First-principles data

At the DFT-LDA level, LiBiI4 (Imma, orthorhombic) shows a CBM effective mass of 0.35 m_e.
At the GGA-PBE level, the (100) surface of Ta2Nb3WC6 (C2/m) (4.7 Å film) shows a calculated energy gap of 0.00 eV.